Calculated properties

At the DD-PBE0 on HSE06 geometries level, the F–N complex (F_{C}–N_{i}) in 4H-carborundum in P63mc, hexagonal (4H polytype, charge +1, spin 1/2, on the hexagonal site of C, about Cs symmetry, nucleus: N with 3 Si at 1.78 to 1.86 Å and 1 F at 1.96 Å, part of the defect and with the most spin) (remark: a lower, rearranged state exists) shows a ¹⁴N Fermi contact hyperfine constant of 30.2 MHz, an axial part b of the ¹⁴N hyperfine interaction (A∥ = a_iso + 2b) of 35.8 MHz, a ¹⁴N nuclear quadrupole coupling constant of 2.31 MHz and a Voronoi spin population of the atom of 0.663 electrons.